Hg6SeSTe4 [Cm] by Stillinger-Weber (force field) → speed of sound (shear waves, polycrystal) 1.400 km s⁻¹, θ_D^el 149.0 K
Zr2Pt12CuAg [I4/mmm] by PET-OMAD-S (machine-learned potential) → speed of sound (shear waves, polycrystal) 2.174 km s⁻¹, θ_D^el 292.3 K
TaHfVO6 [P4_2nm] by PBEsol → speed of sound (shear waves, polycrystal) 3.452 km s⁻¹, θ_D^el 510.5 K
Al8NbTi3 [Cm] by MACE-MPA-0 (machine-learned potential) → speed of sound (shear waves, polycrystal) 4.437 km s⁻¹, θ_D^el 584.1 K
HgZnCd4S4Se2 [Cm] by MACE-MPA-0 (machine-learned potential) → speed of sound (shear waves, polycrystal) 1.736 km s⁻¹, θ_D^el 194.8 K
ordered K0.5Na0.5CuS [Imm2] by PET-MAD-S 1.6+D3(BJ) (machine-learned potential) → speed of sound (shear waves, polycrystal) 2.849 km s⁻¹, θ_D^el 351.1 K
Ga2InBP4 [Pm] by PBEsol → speed of sound (shear waves, polycrystal) 3.565 km s⁻¹, θ_D^el 443.0 K
SnIrSe [P2_1/c] by PBEsol → speed of sound (shear waves, polycrystal) 2.671 km s⁻¹, θ_D^el 325.6 K
PdCu3Au [Cm] by EAM (force field) → speed of sound (shear waves, polycrystal) 1.528 km s⁻¹, θ_D^el 215.6 K
Co3Zn5Pt [Imm2] by PET-OMat-S (machine-learned potential) → speed of sound (shear waves, polycrystal) 2.166 km s⁻¹, θ_D^el 308.2 K
ordered Sc0.2In0.4Al0.2Ga0.2N [Cm] by PET-MAD-S 1.6+D3(BJ) (machine-learned potential) → speed of sound (shear waves, polycrystal) 3.558 km s⁻¹, θ_D^el 501.1 K
Hg2CdSe3 [Cmc2_1] by PBEsol → speed of sound (shear waves, polycrystal) 1.393 km s⁻¹, θ_D^el 152.7 K
ScY3Si6Ge6 [Cm] by r2SCAN → speed of sound (shear waves, polycrystal) 3.559 km s⁻¹, θ_D^el 436.6 K
ordered Ga0.25Al0.75Sb0.5As0.5 [Amm2] by r2SCAN → speed of sound (shear waves, polycrystal) 2.967 km s⁻¹, θ_D^el 331.1 K
Hg4Si3GeS4 [Cm] by PET-OMAD-S (machine-learned potential) → speed of sound (shear waves, polycrystal) 1.349 km s⁻¹, θ_D^el 162.8 K
ordered Y2Sn0.5Si0.5S [I-4m2] by r2SCAN → speed of sound (shear waves, polycrystal) 3.185 km s⁻¹, θ_D^el 360.8 K
ordered Cd0.25Zn0.75Se0.125S0.125Te0.75 [Cm] by MACE-MPA-0+D3(BJ) (machine-learned potential) → speed of sound (shear waves, polycrystal) 1.832 km s⁻¹, θ_D^el 201.3 K
Y3LaSi4 [Amm2] by MACE-MPA-0 (machine-learned potential) → speed of sound (shear waves, polycrystal) 3.409 km s⁻¹, θ_D^el 395.5 K
RuCo4Rh4 [Cm] by MACE-MPA-0 (machine-learned potential) → speed of sound (shear waves, polycrystal) 3.387 km s⁻¹, θ_D^el 478.1 K
ordered Cd0.25Hg0.25Zn0.5S0.75Se0.25 [Cm] by MACE-MPA-0 (machine-learned potential) → speed of sound (shear waves, polycrystal) 1.959 km s⁻¹, θ_D^el 226.2 K
ordered Zn0.25Cd0.75Se2 [R-3] by MACE-MPA-0 (machine-learned potential) → speed of sound (shear waves, polycrystal) 1.752 km s⁻¹, θ_D^el 201.1 K
Cu4LiNi7 [Pmm2] by MACE-MPA-0 (machine-learned potential) → speed of sound (shear waves, polycrystal) 2.771 km s⁻¹, θ_D^el 410.8 K
Ti9Al4Ga2 [Cm] by PET-OMat-S (machine-learned potential) → speed of sound (shear waves, polycrystal) 3.032 km s⁻¹, θ_D^el 398.2 K
ordered Zr0.5Ti0.5CoGe [Pmn2_1] by PET-OMat-S (machine-learned potential) → speed of sound (shear waves, polycrystal) 3.187 km s⁻¹, θ_D^el 431.0 K